Calculated properties

[r²SCAN] CrFe2C [Pnma]: μ_0M_s = 0.59 T, spin polarization at the Fermi level = -79 %
[r²SCAN] CaPd4ZnSn2 [R-3m]: density of states at the Fermi level with spin-orbit coupling = 0.38 per eV per atom
[r²SCAN+rVV10] NaPaBrCl4 [C2/m]: electric field gradient (EFG) Vzz at sodium nuclei = 0.54 ×10²¹ V/m², Na quadrupolar asymmetry parameter ηQ = 0.08, magnitude of e²qQ/h at the Na site = 1.37 MHz, highest nuclear quadrupole resonance frequency of sodium = 0.684 MHz, electric field gradient (EFG) Vzz at bromine nuclei = -12.7 ×10²¹ V/m², Br quadrupolar asymmetry parameter ηQ = 0.41
[r²SCAN] PdGaSb [F-43m]: ε1 at 633 nm = 5.7, ε2 at 633 nm = 24
[r²SCAN] MgWNi14 [P4/mmm]: W 5d partial density of states at the Fermi level per eV per W atom = 0.61, Ni 3d partial density of states at the Fermi level per eV per Ni atom = 0.95
[r²SCAN+rVV10 shifted to the HSE06 gap] Sb3SeBr7 [P3m1]: calculated onset energy in excess of the band gap Eg = 0.31 eV, threshold energy for direct absorption of 10 per micrometer = 2.81 eV, α at 589 nm (direct transitions only) = 0.00 per μm, ideal solar cell efficiency η (thickness L = 0.5 μm, direct absorption) = 8.8 %
[r²SCAN] W5P4 [I4/m]: shortest W–P distance = 2.39 Å
[r²SCAN shifted to the HSE06 gap] LiBa3RuO6 [R-3c]: refractive index at 589 nm (E ⊥ c) = 2.24, c-axis refractive index at 589 nm = 2.31
[r²SCAN] Y3Pt2Zn3 [P-62m]: enthalpy of formation = -0.80 eV/atom
[r²SCAN] Np2TcIr3P4 [P-4m2]: worst-axis ρ0λ = 89.1 ×10⁻¹⁶ Ω m²
[r²SCAN] Mg3Pt2Ge3 [Cmcm]: worst-axis ρ0λ = 23.6 ×10⁻¹⁶ Ω m²
[r²SCAN+rVV10] C18H17N3S2 [P2_1]: ΔE(VB1–VB2) = 0.00 eV